Calculated properties

[r²SCAN on HSE06 geometries] cubic Y2O3, Va_Y, charge -2, spin 1/2, on the Y site with 6 O at a mean 2.28 Å, about C1 symmetry, nucleus: Y with 6 O at 2.24 to 2.30 Å, 4.37 Å from the atom with the most spin (remark: this charge is never the stable one; the isotropic part lacks core polarization): isotropic ⁸⁹Y hyperfine coupling a = -1.53 MHz, axial ⁸⁹Y hyperfine coupling b (A∥ = a + 2b) = -0.44 MHz